Calculated properties

At the DFT (r2SCAN) level, Nb8NiPt3 [No. 107] shows a mean density of states in a window of roughly ±0.4 eV centred on EF of 0.817 states/eV per atom, a VRH shear modulus G of 59.57 GPa, a VRH Young's modulus of 162.8 GPa, an alloy formation enthalpy from the P4/nmm parent compounds Nb2Pt and Nb2Ni of -1.322 meV per atom, a Poisson's ratio νH in the Hill approximation of 0.366 and a longitudinal sound velocity vl (polycrystalline) of 4.976 km/s. According to hybrid DFT (HSE06), a (10-10) film of MoPd5 (about 8 Å thick ({11-20} on the underlying hexagonal axes)) has a mean density of states in a window of roughly ±0.2 eV centred on EF of 0.512 states/eV per atom. At the r²SCAN+SOC level, Hf4Ti2Al3C3 [No. 15] shows a mean density of states in a window of roughly ±0.4 eV centred on EF of 0.339 states/eV per atom. At the hybrid DFT (HSE06) level, TiRh5As [No. 123] shows a mean density of states in a window of roughly ±0.4 eV centred on EF of 0.516 states/eV per atom. At the DFT (PBEsol) level, Ga_Sb in Hf4SbAs2P [No. 187] (1 out of 4) shows a mean density of states in a window of roughly ±0.4 eV centred on EF of 0.366 states/eV per atom. At the r²SCAN+rVV10 level, As_Se (site 2 of 4) in TaWSe2Te2 [No. 156] (1 out of 12) shows a unit-cell edge length a of 3.497 angstrom, a unit cell dimension c of 27.10 angstrom, a mean dopant-site bond length (CN = 3) of 2.565 angstrom and a volume change per atom of -0.062 %. According to DFT (PBEsol), neutral H_i in FeIr7 [No. 225] (32 atoms per supercell) has a mean density of states in a window of roughly ±0.4 eV centred on EF of 0.929 states/eV per atom, a net spin magnetic moment per cell of 0.014 μB and a highest spin magnetic moment among all atomic sites of 2.635 μB. At the hybrid DFT (HSE06) level, a (11-20) slab of In3GaPAs3 [No. 156] (film 6.3 angstroms in thickness) shows an E_vac − E_VBM of 5.7 eV. At the r²SCAN+D4 level, the (001) surface of Ba2Si3O8 [P21/c] (13.9 Å film) shows an E_vac − E_VBM of 3.6 eV. According to DFT (r2SCAN), the (010) surface of Ga4NP2As [Cm] (9.3 Å film) has an average nearest-neighbor distance of 2.141 angstrom, a slab thickness d between the centres of the outermost atoms of 8.096 angstrom and a minimum interatomic distance of 1.860 angstrom. At the PET-OMAD-S (machine-learned potential) level, Ta2Ti2Cu3 [P3m1] shows a bulk modulus B0 of 154 GPa. According to DFT (PBEsol), a (110) film of Ba3Zn2Ge4 (about 8 Å thick (on the ordered crystal's own axes), with Hg for the outermost Zn) has an average nearest-neighbor distance of 2.744 angstrom, a z_max − z_min of the atomic positions of 6.862 angstrom and a substituent–host nearest-neighbor distance in the film of 2.552 angstrom.